PdAu2In in F-43m
functional: PET-OMAD-S (machine-learned potential)
cell volume per atom: 17.0 Å³/atom

orthorhombic Zn6SeSTe4 in I222
functional: r2SCAN
cell volume per atom: 23.6 Å³/atom